[PBE] Bi2Se3O10 (No. 15), -2.4% biaxial strain in the (001) plane: longest Bi–neighbour distance in the first coordination sphere = 2.295 Å, relative change in the (001) interplanar spacing = 0.845 %
[PBEsol] Bi4GaIn3 (No. 25), -1.2% biaxial strain in the (100) plane: longest Bi–neighbour distance in the first coordination sphere = 3.807 Å, relative change in the (100) interplanar spacing = 1.512 %
[rev-vdW-DF2] AlFeBi2O6 (No. 25), -1% biaxial strain in the (001) plane (remark: not the ground state): longest Bi–neighbour distance in the first coordination sphere = 2.334 Å, relative change in the (001) interplanar spacing = 1.167 %
[r²SCAN] Bi2In2Ni3 (No. 12), +3% biaxial strain in the (100) plane: longest Bi–neighbour distance in the first coordination sphere = 3.082 Å, relative change in the (100) interplanar spacing = -3.201 %
[PBE] bismuth indate (No. 62), +3% biaxial strain in the (001) plane: longest Bi–neighbour distance in the first coordination sphere = 2.288 Å, relative change in the (001) interplanar spacing = -2.684 %
[PBEsol] Bi8AuPd (No. 21): longest Bi–neighbour distance in the first coordination sphere = 3.582 Å
[PBEsol] Bi4PO4I (C2/m), -2% biaxial strain in the (010) plane: longest Bi–neighbour distance in the first coordination sphere = 2.403 Å, relative change in the (010) interplanar spacing = 1.383 %
[PBEsol] Bi-IV (Cmce): longest Bi–neighbour distance in the first coordination sphere = 3.704 Å